At the LDA level, CoIr2Mn (P4/mmm) (remark: doubtful) shows a N(E) within ~0.4 eV of E_F of 1.228 states/eV per atom, a DOS spin polarization near E_F of 43.24 % and a maximum site-projected spin moment of 2.649 μ_B.
At the PBEsol level, Al2Ca3Ir6Nb3Zn (F222) shows a N(E) within ~0.4 eV of E_F of 0.667 states/eV per atom and a ΔE_mix vs. I-4m2 CaNbIr2Al and I-4m2 CaNbIr2Zn of -5.358 meV atom⁻¹.
At the HSE06 level, a neutral In vacancy (site 2 of 2) in In3Al2N5 (R-3m) (40-atom cell, from the pure elements) (remark: doubtful: it includes the strain energy of another functional's geometry) shows a formation energy of 5.38 eV.
According to TM, the IrRh2Zn(100) surface (I-4m2) (3.8 Å film) has a N(E) within ~0.2 eV of E_F of 1.146 states/eV per atom.
According to r2SCAN, the O6Pb3Sn(11-20) surface (R-3) (8.9 Å film) (remark: doubtful: the cells may differ in a second way, such as a distortion that only some of them made, so their differences needn't come from the stated change) has a theoretical direct band gap of 1.357 eV.
According to r2SCAN, a (0001) slab of MoV4 (about 9 Å thick ({111} on the underlying cubic axes), with Ti for the outermost V) (remark: doubtful) has a net spin moment of 0.50 μB per atom.
According to PBEsol, a neutral vacant Si site (Va_{Si}) in IrSiTa (Pnma) (24-atom cell) has a N(E) within ~0.4 eV of E_F of 0.503 states/eV per atom.
According to PET-OMat-S (machine-learned potential), Co5CrGa4 (P4/mmm) has a formation energy of -0.19 eV per atom.
At the r2SCAN+rVV10 level, the AgCoLa2(010) surface (P21/m) (4.5 Å film) shows a work function Φ of 2.68 eV.
At the LDA level, a neutral Li interstitial in TlFeF6 (R-3) (32-atom cell) shows a cell spin magnetic moment of 19 μ_B and a maximum site-projected spin moment of 3.974 μ_B.
At the HSE06 level, Ga3La2Pd4Si (C222) shows a N(E) within ~0.4 eV of E_F of 0.471 states/eV per atom.
At the MACE-MPA-0 (machine-learned potential) level, TaRu5Si4 (P4/mmm) shows a V/N of 13.3 Å³ per atom.
At the SevenNet-l3i5+D3(BJ) (machine-learned potential) level, ZnRe2O8 (P-3m1) shows a V/N of 16.4 Å³ per atom.
At the r2SCAN level, GePtZr2 (P21/m) shows a shortest interatomic distance of 2.624 Å.
At the HSE06 level, the FeGaMn2(110) surface (Fm-3m) (8.2 Å film) shows a net spin moment of 2.51 μB per atom.
At the PBEsol level, the (001) surface of HfTiN2 (I41/amd) (8.7 Å film) shows a work function Φ of 2.39 eV.